amorphous In-Zn oxide (In:Zn = 1:1), O atom (of a hydroxyl; neighbours In at 2.15 Å (which has 6 O), In at 2.16 Å (5 O), In at 2.64 Å (6 O); H at 0.970 Å; 0.97 Å from the defect) at interstitial H (charge +1; as a hydroxyl; nearest metals In at 2.5 Å, In at 2.6 Å, In at 2.9 Å, In at 3.2 Å and Zn at 3.2 Å) / r²SCAN with half a core hole (remark: such values missed their lab check; a learned potential made the glass; includes a lasting rearrangement of the glass) / E_onset(with defect) − E_onset(without defect) for the same atom's O K-edge absorption 2.36 eV / O K-edge NEXAFS centroid shift referenced to the same atom without the defect 1.42 eV
reaction Mo((CH3)3CN)2(N(CH3)2)2* + O* → Mo((CH3)3CN)2(CH3NCH2)(N(CH3)2)* + OH* on Mo(110) precovered with 9.1 O per nm², 1.75 nm² cell / r²SCAN+rVV10//rev-vdW-DF2 (remark: the same calculation in rev-vdW-DF2 missed its lab check on clean surfaces' barriers; the clean surface's cell may differ in width) / TS energy shift, covered minus clean surface, gas-referenced 2.16 eV
amorphous Si3N4, reaction Si-N + H2S → Si-SH + H-N of one molecule with one Si-N bond, at one 1.65 Å bond picked for a low transition state and for a low product, with the attacked Si bonded to 4 N, and the leaving N to 3 Si at angles of 118° and 132° to the bond / PBE0-D3(BJ) on r²SCAN+rVV10 geometries (remark: a learned potential made the glass) / computed supercell bandgap at the Γ point prior to insertion of the molecule 4.89 eV
low-density a-InGaZnO₄ (ρ = 5.24 g/cm³), O atom (bonded to 1 In, 1 Ga and 1 Zn; 3.64 Å from the defect) at an O vacancy (charge +2; the missing O was bonded to 2 In and 2 Zn; nearest metals Zn at 2.3 Å, In at 2.5 Å, Zn at 3.1 Å, Ga at 3.3 Å and In at 3.3 Å) / r2SCAN (remark: not checked against measurements; a learned potential made the glass; without the cell's charged background, about 0.2 eV higher per unit of positive charge; with the core hole its sign may differ) / initial-state O 1s core-level shift (CLS) from the mean O binding energy in the defect-free film 0.32 eV / O 1s binding energy shift without final-state effects, relative to the same atom in the absence of the defect 0.22 eV
P42/nmc tetragonal ZrO₂, Yb on 18.8% of cation sites, compensating O vacancies on 4.69% of O sites, stress-free, one quasi-random Zr26Yb6O61 cell / PBEsol (remark: not checked against measurements; nearer to cubic than to tetragonal) / average high-frequency dielectric constant ε∞ 5.31
Ga and La co-doped wurtzite AlN (4.17% and 4.17% of cation sites, respectively), stress-free, one quasi-random Al44Ga2La2N48 cell, single domain / PBEsol (remark: the same calculation in r2SCAN+rVV10 missed its lab check) / piezoelectric coefficient d33 6.5 pm/V / piezoelectric coefficient d31 -2.8 pm/V / piezoelectric coefficient d15 -4.6 pm/V / effective thin-film piezoelectric constant d33,f, clamped in plane, along c 4.70 pm/V
CH3C(CH2)NH2 adsorbed on Mo/N-terminated β-Mo2N(001) / optB88-vdW//rev-vdW-DF2 (remark: the same calculation in rev-vdW-DF2 missed its lab check on binding energies) / harmonic Gibbs free energy of adsorption at 10 Pa and 200 °C -0.76 eV / harmonic Gibbs free energy of adsorption at 10 Pa and 300 °C -0.47 eV / harmonic Gibbs free energy of adsorption at 10 Pa and 400 °C -0.18 eV
amorphous oxide with a metal composition of In:Ga:Zn = 1:1:2, Ga atom (bonded to 4 O; 3.74 Å from the defect) (the lower in coupling of 2 such) at an O vacancy holding one H (charge +1; as H on metal; the missing O was bonded to 1 In and 2 Zn; nearest metals Zn at 1.8 Å, Zn at 1.9 Å, In at 2.8 Å, Zn at 2.8 Å and Zn at 3.3 Å) / HSE06 on r²SCAN geometries (remark: such values missed their lab check; a learned potential made the glass) / quadrupole interaction constant C_Q of the ⁷¹Ga nucleus -14.6 MHz
one Cl2 molecule on free-standing monolayer h-BN with a ten-atom hole (two fused rings) whose 8 rim atoms each carry one H, the relaxed defect's two sides differ, and one is called the upper, dissociated / r²SCAN+rVV10 (remark: bonds of the sheet break open; the molecule pulls one of the sheet's atoms from its place; HCl comes free of the sheet; one such state, which may not be the lowest) / computed E_gap(Γ) for a sheet supercell of 94 atoms 4.64 eV
gas-phase dissociative electron attachment e⁻ + SiMe2F(NHSiMe3) → SiMe2F⁻ + NHSiMe3 / ωB97M-V//ωB97X-D3(BJ) (remark: not checked against measurements) / thermochemical onset at 0 K 3.99 eV
monoclinic HfO2 in P21/c, interstitial C, net spin 0 μB at charge +2 and 1 μB at charge +1 / HSE06 (remark: such energies were too low in their lab check) / Eem^vert (e⁻ capture, initial q = +2) 0.79 eV / vertical photoionization energy for electron emission from charge state +1 3.82 eV
nickel monosilicide in Pnma, randomly placed interstitial H atoms, 12.0 per 100 lattice sites, atoms at rest, averaged over directions / r²SCAN + Kubo-Greenwood on PBEsol geometries (remark: not checked against measurements; over 15% unsure, as the sampled cells differ; the extrapolation to zero broadening is over 20% unsure) / residual (zero-temperature) resistivity 8.8 μΩ cm / residual resistivity per unit defect concentration 0.73 μΩ cm per % of sites
CF₂ on free-standing monolayer MoS₂ with 1/16 of the top-layer S atoms removed, coverage 0.72 per nm², intact / HSE06-D3//r²SCAN+rVV10 (remark: not checked against measurements) / E_ads (negative for stable adsorption) -1.80 eV
3C-SiC (F-43m) with As on 3.7% of the Si sites (1.8×10²¹ cm⁻³), periodic array of neutral dopants, at the undoped r2SCAN lattice, no spin-orbit coupling / HSE06 on r²SCAN geometries (remark: not checked against measurements) / rigid-band EF − E_CBM of the pure host at equal electron concentration 0.728 eV / D(EF) for rigid bands of the pure host at matched electron density 4.2e+21 per eV per cm³
reactant complex of the gas-phase abstraction Al(CH3CH(CH3)O)(CH3)2 + CH3 → Al(CH3CH(CH2)O)(CH3)2 + CH4, doublet / ωB97X-D3(BJ) / length of the C–H bond that is cleaved in the reaction 1.10 Å / Mayer bond index of the C-H bond that the reaction cleaves 0.97 / r(C–H) for the bond made in the reaction 3.76 Å / C–H Mayer BO (bond made in the reaction) 0.00
otherwise clean GaAs(001)-β2(2×4), reaction C2H5* → C2H5(g) (desorption of a radical) at a surface As atom, a neighbouring As bears nothing, the dimer is a top one, 2.55 nm² cell / HSE06-D3(BJ)//r²SCAN+rVV10 (remark: not checked against measurements) / energy change on desorption 1.47 eV
reaction NbCp(CO)3* → Nb(CO)3* + (Cp)* on Si-terminated NbSi2(10-12) / harmonic transition-state theory on r²SCAN+rVV10//rev-vdW-DF2 (remark: the same calculation in rev-vdW-DF2 missed its lab check on barriers; the saddle has no imaginary mode on a rigid slab; the surface itself rearranges; the barrier may be too low, as DFT didn't follow the whole path; the barrier may be far too high, as the path may not begin at the reactant's lowest pose; DFT didn't follow the whole path) / log10 kb (s⁻¹ per site, unit coverages) at 300 °C 0.0
Mo(110) (clean) vs. a-SiO₂ (4.1 OH nm⁻²), initial uptake of triethylaluminium after the inhibitor (dimethylamino)trimethylsilane (100 Pa; a full layer wherever it stays), precursor at 10 Pa / transition-state theory on rev-vdW-DF2//r²SCAN+rVV10 (no better than guessing on published processes) (remark: this method missed its lab check on sticking probabilities; first steps on ideal surfaces, not a film's selectivity; one patch of a glass that a learned potential made; the slab has a lower form; this approach missed its lab check on selectivity; uptake on Mo(110) may be too high; uptake on SiO2 may be too high) / log10 of the ratio of the uptake rate on Mo(110) to that on SiO₂ at 150 °C 22.1
gaseous PFCl, name: chlorofluorophosphorus / binary-encounter-Bethe (BEB) theory on Hartree-Fock orbitals with an ωB97M-V threshold (remark: not checked against measurements) / total electron-impact ionization cross section Q_ion(10 eV) 0.125 Å² / total electron-impact ionization cross section Q_ion(12 eV) 0.331 Å² / total electron-impact ionization cross section Q_ion(15 eV) 0.973 Å² / total electron-impact ionization cross section Q_ion(20 eV) 2.39 Å² / total electron-impact ionization cross section Q_ion(30 eV) 4.59 Å² / total electron-impact ionization cross section Q_ion(50 eV) 6.46 Å²
amorphous SiO₂ with 4.1×10¹⁴ OH/cm², MoO2Cl2 adsorbed on a full inhibitor layer of HCOOH (bound by HCOOH + OH* → CHO2* + H2O; 4.1 per nm²), 1.45 nm² cell, gas at 10 Pa / transition-state theory on HSE06-D3(BJ)//r²SCAN+rVV10 (remark: not checked against measurements; one patch of a glass that a learned potential made; the slab has a lower form; with estimated vibrations) / base-10 logarithm of the equilibrium fractional coverage of the intact adsorbate at 400 °C, without reactions -5.9
3C-SiC in F-43m, Zn on C's site, charge +4, Zn relaxed off the site, like an interstitial beside a vacancy, no free-carrier scattering / PBEsol (partly with r²SCAN force constants) + T-matrix and Boltzmann transport (remark: the same calculation in r2SCAN missed its lab check on dopants that give free carriers; the defect's scattering is probably a little low; may not be converged in the phonon mesh; from a small supercell, whose images affect the defect strongly) / number density of defects degrading the 300 K lattice thermal conductivity by 10% 1.6e+18 per cm³ / number density of defects degrading the 300 K lattice thermal conductivity by 50% 3e+19 per cm³
gas-phase ion-pair formation e⁻ + BEtCl → BCl⁻ + C2H5⁺ + e⁻ / ωB97M-V//ωB97X-D3(BJ) (remark: not checked against measurements) / thermochemical onset at 0 K 10.66 eV
appearance of F⁺ from gaseous IrF₃(OH) under electron impact (co-products: IrF₂(OH) + 2 e⁻) / ωB97M-V//ωB97X-D3(BJ) (remark: not checked against measurements) / thermochemical onset at 0 K 21.11 eV
oxygen vacancy (V_O) in amorphous indium gallium oxide with In:Ga = 1:2, 180-atom sample no. 3 / r²SCAN + transition-state theory (remark: a learned potential made the glass; not checked against measurements) / log₁₀ Dq (cm² s⁻¹), q = +2, at 100 °C -14.8 / log₁₀ Dq (cm² s⁻¹), q = +2, at 200 °C -11.8 / log₁₀ Dq (cm² s⁻¹), q = +2, at 300 °C -9.9 / log₁₀ Dq (cm² s⁻¹), q = +2, at 400 °C -8.6